DFT results

FrMgPO4·6H2O (space group F-43m, no. 216) by r2SCAN shifted to the HSE06 gap -> energy at which direct absorption first reaches 10 per micrometre 8.04 eV, 589 nm absorption coefficient due to k-conserving transitions 0.00 per μm, maximum theoretical PV efficiency for a 0.5-micrometer-thick absorber (direct absorption only) 0.0 %
Ge3Sb4O12 (space group I-43d, no. 220) by r2SCAN shifted to the HSE06 gap -> energy at which direct absorption first reaches 10 per micrometre 5.11 eV, 589 nm absorption coefficient due to k-conserving transitions 0.00 per μm, maximum theoretical PV efficiency for a 0.5-micrometer-thick absorber (direct absorption only) 0.0 %
LiBa4Sb3O12 (space group Im-3m, no. 229) by r2SCAN shifted to the HSE06 gap -> energy at which direct absorption first reaches 10 per micrometre 5.01 eV, 589 nm absorption coefficient due to k-conserving transitions 0.00 per μm, maximum theoretical PV efficiency for a 0.5-micrometer-thick absorber (direct absorption only) 0.1 %
Ra2ScNpO6 (space group Fm-3m, no. 225) by r2SCAN shifted to the HSE06 gap -> energy at which direct absorption first reaches 10 per micrometre 3.50 eV, 589 nm absorption coefficient due to k-conserving transitions 0.00 per μm, maximum theoretical PV efficiency for a 0.5-micrometer-thick absorber (direct absorption only) 1.3 %
Li2Cu2Br5 (space group P-1) by r2SCAN+rVV10 shifted to the HSE06 gap -> energy at which direct absorption first reaches 10 per micrometre 0.80 eV, maximum theoretical PV efficiency for a 0.5-micrometer-thick absorber (direct absorption only) 22.6 %
cubic lead hafnate (space group Pm-3m, no. 221) by r2SCAN shifted to the HSE06 gap -> energy at which direct absorption first reaches 10 per micrometre 4.10 eV, 589 nm absorption coefficient due to k-conserving transitions 0.00 per μm, maximum theoretical PV efficiency for a 0.5-micrometer-thick absorber (direct absorption only) 1.2 %
RbCuRuCl6 (space group C2) by r2SCAN+rVV10 shifted to the HSE06 gap -> energy at which direct absorption first reaches 10 per micrometre 1.80 eV, 589 nm absorption coefficient due to k-conserving transitions 22 per μm, maximum theoretical PV efficiency for a 0.5-micrometer-thick absorber (direct absorption only) 19.3 %
Zr3SnO8 (space group P-43m, no. 215) by r2SCAN shifted to the HSE06 gap -> energy at which direct absorption first reaches 10 per micrometre 5.98 eV, 589 nm absorption coefficient due to k-conserving transitions 0.00 per μm, maximum theoretical PV efficiency for a 0.5-micrometer-thick absorber (direct absorption only) 0.0 %